First-principles data

1. Li2KSbS4 (No. 121): r²SCAN εs 7.3
2. HfV2C2 (R-3m): r²SCAN (remark: without LO-TO splitting) maximum zone-center phonon frequency (no LO-TO splitting) 625 cm⁻¹
3. Pt8Co (No. 139), +0.75% biaxial strain in the (001) plane: r²SCAN lattice constant a 8.369 Å, c-axis lattice parameter 3.860 Å, density 19.90 g/cm3, ⟨dNN⟩ 2.728 Å, smallest first-neighbour distance of platinum 2.715 Å, first-shell Pt bond distance (max.) 2.858 Å
4. CdHgSnSiBi4 (I-4): PBEsol V/N 35.4 A^3/atom
5. Hf4N3O (No. 65): r²SCAN V/N 11.7 A^3/atom
6. InZnAgSe3 (No. 1): TASK calculated band gap 1.03 eV
7. AlYO3 (No. 167), +2.4% biaxial strain in the (0001) plane, other dimensions held: B3PW91 calculated lowest direct bandgap 6.818 eV
8. K3BrI2 (No. 164): PBEsol εs 5.5
9. ordered SrSe0.5Te0.5 (No. 166): PBEsol highest zone-center phonon frequency of the computed cell 156.9 cm⁻¹
10. CdAu2GeS3Te (No. 8): r²SCAN density 6.682 g/cm3, ⟨dNN⟩ 2.365 Å, lattice constant a 8.473 Å, lattice parameter b 8.054 Å, c-axis lattice parameter 7.194 Å, average bond length from Au to its 4 closest atoms 2.698 Å
11. LaInSi (P63/mmc): PET-OMat-S (machine-learned potential) V/N 25.5 A^3/atom
12. GeSb2Te4 (No. 160), +2% biaxial strain in the (0001) plane: r2SCAN+rVV10 lowest ω_opt(Γ) (< 0 if imaginary) 34.27 cm⁻¹
13. Al2NbW5 (No. 115): mBEEF calculated band gap 0.00 eV
14. wurtz-kesterite ZnAg2SiS4, +1.5% biaxial strain in the (010) plane: MACE-MPA-0 (machine-learned potential) strain-induced change in total energy 2.558 meV per atom, mean in-plane normal stress in the tension-positive convention 1.275 GPa
15. PdTa2Si2 (No. 71): PBEsol+DMFT calculated band gap 0.00 eV
16. Sc2InYTe2 (No. 99), +1.6% biaxial strain in the (001) plane, other dimensions held: WC mean density of states in a window of roughly ±0.2 eV centred on EF 0.998 states/eV per atom